- Sb2TaVO8 (Cm): DFT-r2SCAN (remark: doubtful: the cell and its end members may not have kept one structure) energy of mixing from SbVO4 and SbTaO4 in the Cmc21 structure 13.65 meV/atom